{"compound": "cassiterite (tin dioxide)", "system": "N_O, charge +3, spin 1, about C1 symmetry, nucleus: Sn with 6 O at 1.98 to 2.31 Å, 2.99 Å from the atom with the most spin", "method": "DD-PBE0 on HSE06 geometries", "remark": "this charge is never the stable one; the isotropic part lacks core polarization", "isotropic ¹¹⁹Sn hyperfine coupling a [MHz]": -68.9, "axial ¹¹⁹Sn hyperfine coupling b (A∥ = a + 2b) [MHz]": -8.91}